| crystal | case | functional | remark | stable charge with the Fermi level at the VBM of amorphous La2O3 [e] | stable charge with the Fermi level at the CBM of amorphous La2O3 [e] |
|---|---|---|---|---|---|
| an O vacancy with 2 N in place of 2 O beside it near the interface of amorphous La2O3 on amorphous SiO2 | 0.5 Å into the amorphous La2O3 from interface 1 | r²SCAN | one site in one model; shallow levels aren't counted | 2 | -2 |